Task: estimate the PBEsol ΔSCF on HSE06 geometries result for a Hf atom (bonded to 6 O at 1.95 to 2.36 Å and 1 F at 2.09 Å; bonded to the added F; 1.4 Å into the amorphous HfO2 from the interface) at an O vacancy with added F (charge -1; 1.6 Å into the amorphous HfO2 from the interface) in a stack of amorphous HfO2 film on amorphous SiO2 (remark: atoms' shifts narrowly missed their lab check; one small model of the interface; includes a wider rearrangement of the stack; atoms move off their sites; the frozen core made Hf's shifts 21% too large in test molecules).
Answer: hafnium 4f binding energy minus its average over the interior of the amorphous HfO2 lacking the defect -0.15 eV, Hf 4f core-level shift in the initial-state approximation, relative to the average for atoms inside the amorphous HfO2 in the absence of the defect -0.31 eV and screening contribution to the Hf 4f binding-energy shift with respect to the average inside the a-HfO2 without the defect 0.16 eV

Q: What does LAK on r2SCAN geometries give for an In atom (bonded to 5 O; to 6 O without the defect; 2.33 Å from the defect) at an O vacancy (charge 0; the missing O was bonded to 2 In and 1 Ga; nearest metals In at 2.2 Å, In at 2.3 Å, Ga at 2.9 Å, In at 3.0 Å and Zn at 3.4 Å) in amorphous In-Ga-Zn oxide (In:Ga:Zn = 2:3:1) (remark: such values missed their lab check, which had only other elements; a learned potential made the glass; it may ionize in a larger cell; the sign means little, as η is near 1)?
A: The QCC C_Q for In-115 is 356 MHz.

Q: What does transition-state theory on r2SCAN+rVV10 give for the reaction HfCp(NMe2)3 → C11H22HfN3* + H* (by C-H scission; HfCp(NMe2)3 = (cyclopentadienyl)tris(dimethylamido)hafnium) at a full inhibitor layer of pivalic acid (bound by tBuCOOH → C5H9O2* + ½ H2; 3.4 per nm²), less one molecule per cell, on bare (111) face of copper (1.48 nm² cell, gas at 10 Pa) (remark: not checked against measurements; an unconfirmed saddle; assumes that the H is carried off; the inhibitors move aside, over an unknown barrier; with estimated vibrations)?
A: The log10(r_net / s⁻¹) per site at 150 °C, competing reactions neglected is -3.3, the log10(r_net / s⁻¹) per site at 250 °C, competing reactions neglected is -3.1 and the log10(r_net / s⁻¹) per site at 350 °C, competing reactions neglected is -3.0.

Task: estimate the rev-vdW-DF2 result for the sublimation Al2(OSiMe3)2Cl4(s) → Al2(OSiMe3)2Cl4(g) (molecular crystal, space group P21/c, 2 formula units per primitive cell) (remark: this method missed its lab check on differences between like compounds; probably too high, as the crystal has no thermal expansion or disorder).
Answer: solid-to-vapor entropy change at 1 bar and 298 K 237 J/(mol K)

Task: estimate the ωB97M-V/SMD//B3LYP-D4 result for the transition state of the first step in aqueous-phase Si-O cleavage of the SiO2 model compound Si(OH)3-OSi(OH)3 by F⁻ (no further explicit waters, etchant at 1 mol/L, associative path; at this point: Si-F forms).
Answer: Wiberg bond index of the Si–O bond to the leaving group 0.67, q_IAO(central Si) 1.92 e, IAO-derived partial atomic charge on the O being displaced -1.03 e and Wiberg bond index (WBI) for the incipient Si–F bond 0.24

Q: What does r2SCAN give for Zn_i in amorphous AlN (charge +2, Fermi level at mid-gap, mean over cells' lowest sites) (remark: not checked against measurements; a learned potential made the glass)?
A: The solution energy referenced to bulk Zn is 1.64 eV and the dissolution energy with respect to a free Zn atom is 0.16 eV.

Q: What does PBEsol give for the band of the scissor of SiH2 bonded to two Si (one mode per cell) at the reacting site before the step H* + H* → H2(g) (with both atoms from the first of two neighbouring top atoms that aren't dimerised (SiH-H and GeH-H); each site atom also has an outer H) on H-covered Si(001)-2×1 (2.4 nm² cell) (remark: not checked against measurements; rough, from few k-points)?
A: The infrared band strength per cell, summed over the two in-plane axes is 7.5 km/mol.

Task: estimate the HSE06 ΔSCF result for an O atom (bonded to 3 Si at 1.74 to 1.83 Å; 1.8 Å from the defect's centre; 6.1 Å into the amorphous SiO2 from the interface) at a Si dangling bond (backed by three O) (charge +1; 4.3 Å into the amorphous SiO2 from the interface) in a stack of SiO2/Si(001) (model 4) (remark: atoms' shifts narrowly missed their lab check; one small model of the interface).
Answer: ΔBE (O 1s, same atom, with defect minus without) 2.91 eV

Q: What does ωB97M-V//r2SCAN+rVV10 give for the reaction O-H* + Ru(EtCp)(NC4H4) → O-Ru(EtCp)* + pyrrole (Ru(EtCp)(NC4H4) = (ethylcyclopentadienyl)(pyrrolyl)ruthenium) at a full inhibitor layer of bis(dimethylamino)dimethylsilane (bound by SiMe2(NMe2)2 + H* → SiC4H12N* + C2H7N; 2.1 per nm²), less one molecule per cell, on a-SiO2 with an OH site density of 4.1 sites/nm² (1.45 nm² cell) (remark: not checked against measurements; one patch of a glass that a learned potential made; the reference layer relaxed to a lower form; the slab has a lower form)?
A: The energy of the adsorbed products relative to the separated reactants is 0.04 eV and the energy of the separated products relative to the separated reactants is 1.19 eV.

Q: What does r2SCAN+rVV10 give for the reaction [C4H9S]* + Hf(OtBu)4 → OtBu* + [C4H9S]Hf(OtBu)3 (Hf(OtBu)4 = tetrakis(tert-butoxo)hafnium) at a full inhibitor layer of butanethiol (bound by BuSH + OH* → C4H9S* + H2O; 3.3 per nm²) on a-HfO2 with an OH site density of 6.7 sites/nm² (1.19 nm² cell) (remark: not checked against measurements; crowded by its periodic images; from a constrained structure, not a true saddle; one patch of a glass that a learned potential made)?
A: The energy barrier with respect to the adsorbed state is 1.85 eV.

Q: What does HSE06 give for P(i) migration in sapphire (alumina) (path: the lowest for long-range travel, charge -1) (remark: a rival form or path lies close; not checked against measurements)?
A: The activation volume for migration (positive when the barrier increases with pressure) is 6.2 Å3, the strain derivative of the migration barrier for biaxial strain in the (001) plane (tensile positive) is 53 meV/%, the smallest signed change in migration barrier per unit tensile strain over all orientations, uniaxial stress along [100] is -18 meV/% and the max. dE_m/dε over orientations (uniaxial stress ∥ [100], tensile ε > 0) is 56 meV/%.

Q: What does RPBE//rev-vdW-DF2 give for Si2H6 adsorbed on Si-terminated NiSi2(111) precovered with 3.3 acac per nm² (1.54 nm² cell, acac: acetylacetonate) (remark: the same calculation in rev-vdW-DF2 missed its lab check on clean surfaces; the clean surface's cell may differ in width)?
A: The shift in adsorption energy vs. the clean surface (positive if weaker) is -0.23 eV.

Q: What does rev-vdW-DF2 give for a 3-atom Pd cluster on bare AlN(10-10) (unreacted with the surface) (remark: the same calculation in r2SCAN+rVV10 missed its lab check)?
A: The energy of the heaped or upright form less the flat-lying form is 1.24 eV.

Q: What does PBEsol give for monoclinic ZrO2 (space group P21/c) in which lanthanum substitutes for 12.5% of the cations, filling one by one consecutive cation layers normal to b of the polar phase, and 3.12% of the oxygen sites are left empty to compensate (stress-free, Zr28La4O62 cell) (remark: not checked against measurements)?
A: The shortest lattice parameter of the pseudocubic cell is 5.204 Å, the length of the middle pseudocubic axis is 5.236 Å and the longest pseudocubic lattice parameter is 5.330 Å.

Q: What does detailed balance with unit sticking on optB88-vdW//rev-vdW-DF2 give for SiBr3CH3 on Si-terminated Mo3Si(110) (remark: the same calculation in rev-vdW-DF2 missed its lab check on binding energies; an adsorbed state has a lower form, perhaps behind a barrier)?
A: The log10 of the rate constant for desorption in s⁻¹ at 200 °C is 9.7, the log10 of the rate constant for desorption in s⁻¹ at 300 °C is 10.9 and the log10 of the rate constant for desorption in s⁻¹ at 400 °C is 11.7.

Task: estimate the PBE0-D3(BJ)/SMD//B3LYP-D4 result for HF attack on GeH(GeH3)2–OH (molecular model of germanium) in water with cleavage of the Ge–O bond (3 further explicit waters, etchant at 1 mol/L, associative path) (remark: this method missed its lab check).
Answer: Gibbs free energy of the reactant complex relative to the separated reactants at 25 °C 12.1 kJ/mol, Gibbs free energy of the first transition state (Ge-F bond formation and 4 H transfers) relative to the separated reactants at 25 °C 64.8 kJ/mol, Gibbs free energy of the intermediate (adduct) relative to the separated reactants at 25 °C 16.0 kJ/mol and relative free energy of the product complex (PC) at 25 °C, with the sum of the isolated reactants set to zero 17.3 kJ/mol